r²SCAN+rVV10 predicts that non-crystalline Ti–Hf–O (19.3 at.% Ti, 14 at.% Hf and 66.7 at.% O) (remark: a learned potential made the glass) has a density of 6.469 g/cm³, a Young's modulus of 140.218 GPa, a mean coordination of the cations of 6.100, a mean bond length of 2.024 Å and a formation energy of -3.486 eV/atom. r²SCAN predicts that a-CoFeB (atomic ratio Co:Fe:B = 66:7:27) (remark: a learned potential made the glass) has a density of 8.103 g/cm³, a mean coordination of 12.005, a mean bond length of 2.370 Å and a formation energy of -0.009 eV/atom.